Simulation summary

Within PBE0-D3(BJ)//ωB97X-D3(BJ), the exchange reaction WO(CH₃)₂F₂(g) + Al(CH₃)₃(g) → WO(CH₃)₃F(g) + Al(CH₃)₂F(g) (remark: not checked against measurements) is found to have a relative enthalpy ΔH of the singlet TS in step 2 of 2 at 298 K (separated reactants as zero) of -64.1 kJ mol⁻¹.
Within r²SCAN on r²SCAN+rVV10 geometries, Cl-doped 2H-MoS₂ (P63/mmc) with 1% of S sites substituted (3.7×10²⁰ cm⁻³) (layered bulk, q = 0 dopants in a periodic supercell, cell fixed at the host r2SCAN+rVV10 lattice, dopant site m, spin-orbit coupling not included) (remark: not checked against measurements; another form is close in energy, and other methods may prefer it) is found to have a magnetic moment per dopant atom of 1 Bohr magnetons, an on-site magnetic moment of chlorine of 0.07 Bohr magnetons and a magnetic moment on the nearest neighbors of Cl of 0.83 Bohr magnetons.
Within rev-vdW-DF2//r²SCAN+rVV10, the reaction F(g) → F(surface) on Ru(101̄0) surface carrying 1.1 adsorbed fluorine atoms per nm², with no termination before adsorption (A = 0.92 nm² per surface cell) (remark: r2SCAN+rVV10 missed its lab check; r2SCAN+rVV10's magnetism here may be an artefact) is found to have an integral reaction energy at this coverage, averaged from zero coverage of -4.54 eV.
Within HISS, an O vacancy near the interface of Al2O3/SiO2 on Si(001) (1.4 Å into the amorphous SiO2 from interface 4, the lower (001) face of Si against SiO2, at a site bonded to 2 Si) (remark: one site in one model; one charge is only metastable; the same calculation in HSE06 missed its lab check) is found to have a thermodynamic transition level ε(+1/0) relative to the Si valence band maximum of -0.19 eV and a thermodynamic transition level ε(0/-1) relative to the Si valence band maximum of 1.75 eV.
Co(Me-amd)2 adsorbed on Co/Si-terminated CoSi(100) precovered with 6.4 Cl per nm² (1.56 nm² cell, Me-amd: N,N'-dimethylacetamidinate) was studied in rev-vdW-DF2 (remark: this method missed its lab check on clean surfaces), where its chemisorption or physisorption energy (negative if bound) equals -2.84 eV and its shift in adsorption energy vs. the clean surface (positive if weaker) equals 2.02 eV.
Within HSE06, substitutional B on the S site in zincblende zinc sulfide (space group F4̄3m, cubic) is found to have a ZPL energy for hole capture by the -1 charge state of 1.75 eV, a reorganisation energy λ for hole capture by a centre of charge -1 of 0.59 eV, a mean phonon energy Eph for capture of a hole by the -1 charge state of 30 meV, a HR factor S, lower limit (h⁺ capture, charge state -1) of 19.6, a classical NMP hole-capture barrier (initial charge state -1) of 0.57 eV and a peak photon energy emitted if hole capture by the -1 charge state is radiative of 1.16 eV.
The Sc–Y complex (Sc_Zr–Y_Zr) in monoclinic zirconia (space group P2₁/c, monoclinic) (charge -1, spin 1/2, about C1 symmetry, nucleus: Y with 7 O at 2.16 to 2.36 Å, part of the defect, 2.36 Å from the atom with the most spin) was studied in PBEsol on HSE06 geometries (remark: this charge is never the stable one), where its spin density integrated over the atom's Voronoi cell equals -0.005 electrons.
Within r²SCAN + T-matrix and Boltzmann transport, Bi on Si's site in β-Si3N4 (space group P63/m) (charge -1, Bi relaxed off the site, like an interstitial beside a vacancy, no free-carrier scattering, 1e20 defects/cm³, 300 K, relaxation-time approximation) (remark: this method missed its lab check on dopants that give free carriers; the defect's scattering is probably a little low; this method makes the pure crystal's conductivity far too high) is found to have a cut-off frequency below which phonon modes account for 50% of the lattice heat conduction of 5.0 THz and a phonon MFP at 50% thermal conductivity accumulation of 45 nm.
Within r²SCAN with HSE06 band edges, substitutional Na on the Si site in hafnium silicate (HfSiO₄) (space group I4₁/amd, tetragonal) (remark: an unsure finite-size correction) is found to have a no-phonon line energy for electron trapping by the defect in charge state -2 of 4.58 eV, a reorganization energy for electron capture by the q = -2 defect of 1.62 eV, an average phonon energy for electron capture in charge state -2 of 74 meV, a classical ΔEb for nonradiative electron capture at charge -2 of 1.35 eV and an emission FWHM at 300 K for electron capture in charge state -2 of 0.86 eV.
Within transition-state theory on rev-vdW-DF2//r²SCAN+rVV10, the etch step (*O)SiF3 + Cl(g) → *O• + SiClF3(g) (Cl• breaking the last Si-O back bond, from the Si side; once the site has reacted with 1 HF) on α-quartz SiO2(0001) with 9.7 F per nm² (1.44 nm² cell) (remark: r2SCAN+rVV10 missed its lab check on barriers; semilocal DFT tends to lower or remove radicals' barriers; the products lie above the transition state) is found to have a log10 of the rate constant (s⁻¹) from the adsorbed state at 25 °C of -6.6 and a log10 of the rate constant (s⁻¹) from the adsorbed state at 250 °C of 1.4.
Within r2SCAN, polar orthorhombic (Pca21) Hf0.5Zr0.5O2 with Ca on 6.25% of the cation sites and compensating vacancies on 3.12% of the O sites ((001) film at -2% biaxial strain, one quasi-random Hf15Zr15Ca2O62 cell, uniform polarization reversal with the polar and spacer layers swapping roles) (remark: not checked against measurements) is found to have a polarization switching barrier of 64.0 meV per formula unit, an energy of the switched state relative to the initial state, with the dopant sites unchanged of 55.0 meV per formula unit and a ½ΔP on switching, c-axis component of 50.0 μC/cm2.
Within rev-vdW-DF2, SiH₃Cl* → SiH₃* + Cl* on Si-terminated C54-TiSi₂(111) with preadsorbed C₆H₆ at 1.7 nm⁻² (lateral cell area: 1.82 nm²) (remark: this method missed its lab check on clean surfaces' barriers; a pose with a barely broken bond is lower; an adsorbed state may be short-lived; only an estimate, as no saddle converged) is found to have a transition-state energy relative to the adsorbed reactant of 0.16 eV.
Within r²SCAN+rVV10, a ferroelectric Pca2_1 ZrO₂(111) film sandwiched between Ru(0001) electrodes under short-circuit conditions (6 cation planes thick, hcp Ru strained to fit the film, abrupt single-domain model, polarization counted from cubic fluorite, with 1/2 N added for each outermost cation at its top interface, polarized toward the top interface, at the interface that the polarization points away from) (remark: not checked against measurements) is found to have a vertical distance between the outermost film cations and the electrode's surface plane of 2.90 angstrom, a vertical buckling in the electrode's terminating layer at the interface of 0.17 angstrom, a QTAIM charge per unit area on the closer half of the electrode of 1.47 e/nm², an average atoms-in-molecules (AIM) charge q(O) of the film's outermost oxygen of -1.25 e and a Δz_max of the film's O beyond its outermost cations of 0.99 angstrom.
the gas-phase oxidative addition RhCp + SiHCl3 → RhH(SiCl3)Cp was studied in ωB97X-D3(BJ) (remark: an atom bridges the metal and another atom in the product), where its reaction entropy ΔSr (298 K, 1 bar) equals -169.9 J/(mol K) and its zero-point energy correction to the reaction enthalpy equals 5.0 kJ mol⁻¹.
The Al–B complex (Al_Mg–B_Mg) in magnesium oxide (MgO) (charge +1, spin 1/2, about Cs symmetry, nucleus: O with 1 Al at 1.91 Å and 4 Mg at 1.99 to 2.17 Å, 2.76 Å from the atom with the most spin, mean of 2 alike) was studied in HSE06, where its smallest-magnitude principal value of the ¹⁷O hyperfine tensor equals -37.8 MHz, its principal component of A(¹⁷O) with the second-largest magnitude equals -37.9 MHz, its largest-magnitude principal value of the ¹⁷O hyperfine tensor equals -51.0 MHz and its core-polarisation term of the isotropic ¹⁷O HFCC equals 2.71 MHz.
Within r²SCAN+rVV10, the reaction La-O + H2S → La-SH + H-O of one molecule with one La-O bond in La₂Si₂O₇ (amorphous) (at one 2.41 Å La–O bond chosen for a low-energy transition state, attacked La bonded to 7 O, leaving O bonded to 1 Si and 2 La at 97° and 121° to that bond, in the product) (remark: a learned potential made the glass; other bonds change too; the attacked bond doesn't fully break) is found to have a distance between the attacked La and the leaving O of 2.70 angstrom, a d(La–S) between the attacked atom and the S from the molecule of 3.41 angstrom, a distance between the attacking molecule's sulfur and the transferring hydrogen of 2.11 angstrom and a leaving O–transferred H separation of 1.00 angstrom.
Within HISS, H at an interstitial site in amorphous In-Sb oxide (In:Sb = 5:1 at. ratio) (site mean) (remark: a learned potential made the glass; not checked against measurements; some of its traps are shallow in r2SCAN, and may ionise in a larger cell) is found to have a (+/−) thermodynamic transition level below the conduction band edge of -0.60 eV and a (+1/-1) charge transition level below the conduction band minimum, after any downhill hop in each charge state of -0.66 eV.
The reaction AsH2C(CH3)3(g) + Cl* → AsHC(CH3)3* + HCl(g) (exchange with a surface group; the molecule's H atom bonds to the surface group's Cl atom, and the rest of the molecule stays on the surface) at a surface In atom on otherwise clean InP(001)-2×4 with mixed dimers (a neighbouring P bears H, 2.77 nm² cell) was studied in HSE06-D3(BJ)//r²SCAN+rVV10 (remark: its k-points omit Γ, so the gap may be too wide), where its E_LUMO of the reacted slab vs. vacuum (any gas-phase product removed) equals -2.75 eV.
a freestanding HfO₂ membrane with (010) faces and 6 cation layers, derived from the polar oIII polymorph (Pca2_1) (c as the polar axis, 1 O removed from each side per 26 Å² cell, 2 Cl added for every O removed) was studied in one-shot HSE06 on r²SCAN+rVV10 orbitals and geometries (remark: not checked against measurements; the bare film is only metastable), where its reaction energy relative to the bare film per O replaced by 2 Cl, consuming HCl and releasing H₂O (negative if favorable) equals -1.294 eV and its IP − IP_bare (each from the bulk valence band edge and averaged over both faces) equals 1.06 eV.
Within PBEsol, Ti2AlN (space group P63/mmc) (MAX-phase structure, in shear on (10-10) along [-12-10], other stresses relaxed) (remark: the same calculation in r2SCAN missed its lab check) is found to have an ideal shear strength (first maximum of the true stress) of 22.0 GPa.
The removal of one surface atom as IrF4(g) on initially bare Ir(100), after adsorbing 27.2 F per nm² (1.18 nm² cell) was studied in RPBE//r²SCAN+rVV10 (remark: not checked against measurements; a rebuilt layer, which a real surface needn't reach; an upper bound), where its lowest-energy removal cost among the sites examined, any ligands taken off the surface equals -0.18 eV.
Within HSE06 on r²SCAN geometries, Zn-site Sn at a full basal ⟨a⟩ screw dislocation in zinc oxide (ZnO) (space group P6₃mc, hexagonal) (Burgers vector 1/3⟨11-20⟩, line along ⟨11-20⟩, core structure: shuffle set, in the middle of a six-membered ring, one defect per 12.9 Å of line) (remark: the same calculation in r2SCAN missed its lab check in Si; the core shifts or is rebuilt, so it depends on the defects' spacing) is found to have an Eb to the dislocation (Eb > 0 attractive), EF − E_VBM = 0.03 eV of 0.45 eV and an Eb to the dislocation (Eb > 0 attractive), EF − E_VBM = 2.46 eV of 0.58 eV.
The N–vacancy complex (N_O–v_Al) in theta-alumina (charge 0, spin 1, on the Al site with 4 O at a mean 1.77 Å and the O site with 3 Al at a mean 1.83 Å, about Cs symmetry, nucleus: O with 4 Al at 1.79 to 2.02 Å, 3.2 Å from the atom with the most spin) was studied in r²SCAN on HSE06 geometries, where its e²qQ/h for ¹⁷O equals 0.79 MHz and its spin density integrated over the atom's Voronoi cell equals 0.014 electrons.
The ligand transfer F* + Hacac → acac* + HF, which hands acac to a top Al atom (originally bonded to 3 N and 3 F) on AlN(0001), with three F for every four top Al atoms (1.33 nm² cell) was studied in HSE06-D3(BJ)//r²SCAN+rVV10 (remark: not checked against measurements; the polar slab has an unscreened field), where its initial-state adsorption energy E_ads (negative values indicate binding) equals -3.80 eV, its reaction energy before product desorption, relative to the separated reactants equals -3.74 eV and its energy change of reaction at infinite separation of reactants and products, using the lowest-energy form of the surface found equals -2.39 eV.